Simulation summary

* rhodium metal in Fm-3m, freestanding 1.06-nm-diameter nanowire oriented along the [111] direction, 42 atoms per repeat: r2SCAN (remark: not checked against measurements; magnetic here, unlike the bulk, perhaps spuriously) excess energy over the bulk crystal (0 K) 0.888 eV/atom, excess energy per nominal surface area (0 K) 2.73 J/m²
* elemental silver in Fm-3m, freestanding 0.78-nm-diameter nanowire oriented along the [110] direction, 8 atoms per repeat: RPBE on rescaled r2SCAN geometries (remark: not checked against measurements) excess energy over the bulk crystal (0 K) 0.373 eV/atom, excess energy per nominal surface area (0 K) 0.64 J/m²
* Mo3Al in Pm-3n, unsupported 0.46-nm-thick nanosheet with (111) faces, made, 7 atomic layers, both faces Al-terminated: r2SCAN (remark: not checked against measurements) excess energy over the bulk crystal (0 K, surplus atoms referred to Al metal) 1.174 eV/atom, excess energy per nominal surface area (0 K, surplus atoms referred to Al metal) 2.88 J/m²
* titanium disilicide in Fddd, unsupported 0.5-nm-thick nanosheet with (111) faces, made, with a the shortest axis and c the longest, 8 atomic layers, both faces Si-terminated and cut 0.28 Å above the next Si layer: r2SCAN (remark: not checked against measurements; partly reconstructed from the ideal cut) excess energy over the bulk crystal (0 K, surplus atoms referred to diamond Si) 0.622 eV/atom, excess energy per nominal surface area (0 K, surplus atoms referred to diamond Si) 1.77 J/m²
* iridium monosilicide in Pnma, freestanding 0.74-nm-diameter nanowire oriented along the [010] direction, 10 atoms per repeat, as Ir5Si5: r2SCAN (remark: not checked against measurements; magnetic here, unlike the bulk, perhaps spuriously) excess energy over the bulk crystal (0 K) 1.252 eV/atom, excess energy per nominal surface area (0 K) 2.63 J/m²
* Ta in Im-3m, free-standing 3.98 nm thick (110) film, 17 atomic layers: PBEsol on rescaled r2SCAN geometries (remark: not checked against measurements) excess energy over the bulk crystal (0 K) 0.145 eV/atom, excess energy per nominal surface area (0 K) 2.59 J/m²
* rhodium aluminide in Pm-3m, unsupported 1.94-nm-thick nanosheet with (100) faces, made, 13 atomic layers, both faces Al-terminated: PBEsol on rescaled r2SCAN geometries (remark: not checked against measurements) excess energy over the bulk crystal (0 K, surplus atoms referred to Al metal) 0.150 eV/atom, excess energy per nominal surface area (0 K, surplus atoms referred to Al metal) 1.77 J/m²
* ruthenium monosilicide in Pm-3m, freestanding 0.57-nm-diameter nanowire oriented along the [100] direction, 6 atoms per repeat, as Ru3Si3: r2SCAN (remark: not checked against measurements) excess energy over the bulk crystal (0 K) 1.338 eV/atom, excess energy per nominal surface area (0 K) 2.46 J/m²
* tantalum phosphide in I41md, freestanding 0.77-nm-diameter nanowire oriented along the [110] direction, 14 atoms per repeat, as Ta7P7: PBEsol on rescaled r2SCAN geometries (remark: not checked against measurements; partly reconstructed from the ideal cut) excess energy over the bulk crystal (0 K) 1.051 eV/atom, excess energy per nominal surface area (0 K) 2.09 J/m²
* Cu in Fm-3m, free-standing 5.06 nm thick (110) film, 40 atomic layers: PBEsol on rescaled r2SCAN geometries (remark: not checked against measurements) excess energy over the bulk crystal (0 K) 0.052 eV/atom, excess energy per nominal surface area (0 K) 1.87 J/m²
* CoAl in Pm-3m, free-standing 2.96 nm thick (100) film, 21 atomic layers, both faces Al-terminated: PBEsol (remark: not checked against measurements) excess energy over the bulk crystal (0 K, surplus atoms referred to Al metal) 0.071 eV/atom, excess energy per nominal surface area (0 K, surplus atoms referred to Al metal) 1.51 J/m²
* WSi2 in I4/mmm, free-standing 1.65 nm diameter [100] nanowire, 51 atoms per repeat, as W17Si34: PBEsol on rescaled r2SCAN geometries (remark: not checked against measurements) excess energy over the bulk crystal (0 K) 0.583 eV/atom, excess energy per nominal surface area (0 K) 2.87 J/m²
* titanium trialuminide in I4/mmm, unsupported 1.14-nm-thick nanosheet with (112) faces, made, D022 structure, 5 atomic layers: RPBE on rescaled r2SCAN geometries (remark: not checked against measurements) excess energy over the bulk crystal (0 K) 0.243 eV/atom, excess energy per nominal surface area (0 K) 1.38 J/m²
* Nb in Im-3m, free-standing 1.32 nm diameter [100] nanowire, 25 atoms per repeat: PBEsol on rescaled r2SCAN geometries (remark: not checked against measurements) excess energy over the bulk crystal (0 K) 0.845 eV/atom, excess energy per nominal surface area (0 K) 2.50 J/m²
* molybdenum disilicide in I4/mmm, freestanding 1.06-nm-diameter nanowire oriented along the [100] direction, 21 atoms per repeat, as Mo7Si14: r2SCAN (remark: not checked against measurements; magnetic here, unlike the bulk, perhaps spuriously) excess energy over the bulk crystal (0 K) 0.795 eV/atom, excess energy per nominal surface area (0 K) 2.51 J/m²
* tungsten in Im-3m, unsupported 0.73-nm-thick nanosheet with (111) faces, made, 8 atomic layers: PBEsol on rescaled r2SCAN geometries (remark: not checked against measurements) excess energy over the bulk crystal (0 K) 1.095 eV/atom, excess energy per nominal surface area (0 K) 4.06 J/m²
* Os in P63/mmc, free-standing 0.46 nm diameter [0001] nanowire, 5 atoms per repeat: r2SCAN (remark: not checked against measurements; the relaxation wasn't fully converged; magnetic here, unlike the bulk, perhaps spuriously) excess energy over the bulk crystal (0 K) 3.014 eV/atom, excess energy per nominal surface area (0 K) 3.91 J/m²
* IrAl in Pm-3m, free-standing 2.96 nm thick (110) film, 14 atomic layers: PBEsol on rescaled r2SCAN geometries (remark: not checked against measurements) excess energy over the bulk crystal (0 K) 0.114 eV/atom, excess energy per nominal surface area (0 K) 2.02 J/m²
* cobalt disilicide in Fm-3m, freestanding 1.63-nm-diameter nanowire oriented along the [110] direction, 63 atoms per repeat, as Co21Si42: r2SCAN (remark: not checked against measurements) excess energy over the bulk crystal (0 K) 0.384 eV/atom, excess energy per nominal surface area (0 K) 2.01 J/m²
* WC in P-6m2, free-standing 0.65 nm diameter [10-10] nanowire, 16 atoms per repeat, as W8C8: r2SCAN (remark: not checked against measurements; magnetic here, unlike the bulk, perhaps spuriously) excess energy over the bulk crystal (0 K) 1.667 eV/atom, excess energy per nominal surface area (0 K) 4.15 J/m²
* tantalum arsenide in I41md, unsupported 1.76-nm-thick nanosheet with (001) faces, made, 12 atomic layers, unlike faces with the top one Ta-terminated: PBEsol on rescaled r2SCAN geometries (remark: not checked against measurements) excess energy over the bulk crystal (0 K) 0.292 eV/atom, excess energy per nominal surface area (0 K) 2.40 J/m²
* scandium trialuminide in Pm-3m, freestanding 0.8-nm-diameter nanowire oriented along the [100] direction, 12 atoms per repeat, as Al9Sc3: r2SCAN (remark: not checked against measurements) excess energy over the bulk crystal (0 K) 0.946 eV/atom, excess energy per nominal surface area (0 K) 1.77 J/m²
* TiSi in Pnma, free-standing 0.85 nm diameter [010] nanowire, 14 atoms per repeat, as Ti7Si7: r2SCAN (remark: not checked against measurements; magnetic here, unlike the bulk, perhaps spuriously) excess energy over the bulk crystal (0 K) 1.038 eV/atom, excess energy per nominal surface area (0 K) 2.40 J/m²
* TaSi2 in P6222, free-standing 0.48 nm diameter [2-1-10] nanowire, 6 atoms per repeat, as Ta2Si4: RPBE on rescaled r2SCAN geometries (remark: not checked against measurements; partly reconstructed from the ideal cut) excess energy over the bulk crystal (0 K) 1.305 eV/atom, excess energy per nominal surface area (0 K) 1.71 J/m²